Simulation summary

TlGaO2 (Ima2), neutral Ar interstitial, 32-atom cell, from the pure elements by r2SCAN => E_form 3.87 eV
hexagonal Nb2CN (P-6m2, no. 187) by HSE06 => electronic density of states near the Fermi level (within about 0.2 eV) 0.350 states/eV per atom
monoclinic WP2, Cl_P defect (6-fold site), 1 out of 24 by HSE06 => substitution energy E_sub 2.93 eV
Sn5S8Se2 (C2/m), sheet, 2 layers by r²SCAN+D3(BJ)-ATM (remark: doubtful) => electron band mass 0.40 m0
Pd2CuAl4 (P4/mmm), In substituting for Al, 1 in 16 by TM => electronic density of states near the Fermi level (within about 0.4 eV) 0.306 states/eV per atom
tetragonal CeOBiS2 (P4/nmm, no. 129) by HSE06 => magnetization M 0.18 μB per atom
CoPtCu4 (P-3m1), (10-10) surface, 9.0 Å film by LDA => electron work function 4.92 eV
tetragonal ZrMnPt2 (I4/mmm, no. 139), Ag_Pt defect, 1 out of 16 by PBEsol => electronic density of states near the Fermi level (within about 0.4 eV) 0.682 states/eV per atom, spin polarisation of the electronic states near the Fermi level -46.60 %, total spin moment m_s of the cell 26.61 μB, maximum local spin moment 3.370 μB
tetragonal Sr5SSe4(100) surface (I4/mmm, no. 139), 4.4 Å thin film by r²SCAN+SOC => γ_surf 0.70 J/m^2
tetragonal YScGa(100) surface (P4/nmm, no. 129), 6.4 Å thin film by HSE06 => calculated band gap E_g 0.00 eV
Hf2ZrIrAu2Al3 (Amm2), neutral Zr vacancy, 36-atom cell, from the pure elements by r²SCAN+SOC (remark: doubtful: it includes the strain energy of another functional's geometry) => E_form 3.81 eV
Nb3Se2 (I4/mmm) by rVV10 => calculated band gap E_g 0.00 eV
tetragonal MnPdNiGa(100) surface (I-4m2, no. 119), 5.7 Å thin film by PBEsol => magnetization M 1.07 μB per atom
MgPd3Cu2, (10-10) surface slab, around 7 Å thick, {211} surface in the parent cubic setting, substitutional Au on the outermost Cu sites by HSE06 => electronic density of states near the Fermi level (within about 0.2 eV) 0.213 states/eV per atom
orthorhombic Ta3Mo2Rh(010) surface (Cmmm, no. 65), 13.4 Å thin film by HSE06 => electron work function 4.91 eV
VMoO5 (P4/n), Br substituting for O (2-fold site), 1 in 20 by r2SCAN => electronic density of states near the Fermi level (within about 0.4 eV) 0.188 states/eV per atom, spin polarisation of the electronic states near the Fermi level 56.20 %, total spin moment m_s of the cell 4.999 μB, maximum local spin moment 1.364 μB
monoclinic Hf2WTiO8 (C2, no. 5), neutral V_O defect (next to 1 Hf, 1 Ti and 1 W), relative to the pure elements, supercell of 36 atoms by r2SCAN => E_form 5.59 eV
YSc2Hf3N6 (C2/m) by PBEsol => electronic density of states near the Fermi level (within about 0.4 eV) 0.210 states/eV per atom
rhombohedral Ga7AlP2Sb6 (R3m, no. 160) by PET-MAD-S 1.6 (machine-learned potential) => bulk modulus B 55 GPa
cubic double perovskite Cs2KInCl6, Pb_In defect, 1 out of 4 by r2SCAN => unit-cell parameter a 11.06 Å, ⟨d_NN⟩ (dopant site, 6-fold coordination) 2.658 Å, per-atom volume change ΔV/V_0 2.317 %
monoclinic GaAl4B3N8 (Cm, no. 8), neutral V_N defect (site 2 of 8), relative to the pure elements, supercell of 32 atoms by r²SCAN+D4 => E_form 5.27 eV
orthorhombic In2Ga2P3As (Fmm2, no. 42), Al_Ga defect, 1 out of 8 by HSE06 => calculated widest DOS gap near the Fermi level E_F 1.510 eV, calculated energy separation between the highest filled and lowest empty states 1.510 eV
orthorhombic FeNi2(001) surface (Cmcm, no. 63), 5.2 Å thin film by r2SCAN => avg. NN distance r_NN 2.434 Å, vertical distance between the film's topmost and bottommost nuclei 3.560 Å, min. internuclear distance 2.409 Å
Sc6Co3As2P (C2) by vdW-DF3-opt2 => electronic density of states near the Fermi level (within about 0.4 eV) 0.718 states/eV per atom, alloy formation enthalpy from the Amm2 parent compounds Sc2CoAs and Sc2CoP 2.721 meV per atom